Calculated properties

According to PBEsol's harmonic phonons, matlockite-type calcium hydride bromide has a signed zero-point shift of the gap at a fixed lattice of -238 meV and a shift of the gap at 300 K at a fixed lattice of -366 meV.